Simulation summary

Calculations on an O atom (bonded to 1 In, 1 Ga and 1 Zn; 2.94 Å from the defect) at an O vacancy with one H 3.8 Å away (charge -1; as H on metal; the missing O was bonded to 3 Ga; the metals nearest to the vacant site are Ga at 1.4 Å, In at 2.1 Å, Zn at 2.4 Å, Ga at 3.3 Å and Ga at 3.4 Å) in amorphous 1:3:2 indium-gallium-zinc oxide with HSE06 on r²SCAN geometries (remark: such values missed their lab check; a learned potential made the glass; metals trap two of the electrons, and in HSE06 such forms are almost never as stable as charge +1) yield a ¹⁷O C_Q of 5.33 MHz.
With HSE06 ΔSCF on r²SCAN+rVV10 geometries, we obtain for a surface Si atom (bonded to 3 Si, and to V of the adsorbate; level with the adsorbate-free surface's top heavy atom) beside the adsorbed product of the step Si-H* + VO(OiPr)3 → Si-VO(OiPr)2* + iPrOH on 2×1-reconstructed Si(100) slab with both atoms of every dimer singly H-terminated (surface concentration Γ = 0.85 nm⁻²) (remark: its lab check passed, but had no case like this; the product may have lower forms) a Si 2p3/2 core ionization energy (relative to the vacuum level of the surface with no adsorbate, calibrated using one experimental peak) of 103.82 eV and a Si 2p3/2 relative binding energy (substrate line set to zero) of -0.09 eV.
With dielectric-dependent r²SCAN hybrid on r²SCAN geometries, we obtain for interstitial Ti at the perfect screw dislocation in Ge (space group Fd-3m) (Burgers vector 1/2⟨110⟩, line along ⟨110⟩, core structure: glide set, reconstructed with a double period, one defect per 16.1 Å of line) (remark: the same calculation in r2SCAN missed its lab check in Si; the core shifts or is rebuilt, so it depends on the defects' spacing; an electronic state is unsure) a binding energy of the defect to the dislocation, positive for attraction, Fermi level 48% of the way from VBM to CBM, charge state -1 at the core vs +1 in the bulk of 1.14 eV.
Calculations on a free-standing 1.78 nm thick (111) film of OsSi (space group Pm-3m) (21 atomic layers, both faces Si-terminated, 300 K, current along [1-21]) with r²SCAN (remark: not checked against measurements) yield a ballistic Landauer conductance per width of 10.7 G₀/nm, a ballistic conductance normalised to cross-sectional area of 0.463 ×10¹⁵ S/m², a ratio of ballistic conductance per cross-sectional area to that of the bulk of 1.00 and a ratio of electrical conductivity to that of the bulk for a common constant relaxation time of 0.752.